When an As vacancy close to the interface between Al2O3 and the As-terminated GaAs(001) surface (9.4 Å into the GaAs from interface 1, the upper As-terminated (001) face of GaAs against Al2O3, at a site bonded to 4 Ga) is calculated with r²SCAN (remark: one site in one model; the defect moves or rebonds away from this site; not converged with the cell's size; the same calculation in HSE06 missed its lab check), the thermodynamic charge transition level ε(-1/-3) referenced to the GaAs valence band maximum is 0.64 eV.
We ran HISS on an As dangling bond (backed by three Ga) with added F near the interface of HfO2 on GaAs(110) (1.1 Å into the GaAs from interface 2, the lower (110) face of GaAs against HfO2) (remark: one site in one model; one charge is only metastable; a lower structure may be missing; the passivant also bonds to other atoms; the passivant doesn't stay bonded at the defect; the defect moves or rebonds away from this site; a nearby site is lower; a lower state of another sort isn't counted; its depth differs with its charge; the same calculation in HSE06 missed its lab check) and found that its thermodynamic charge transition level ε(0/-1) referenced to the GaAs valence band maximum is -1.51 eV.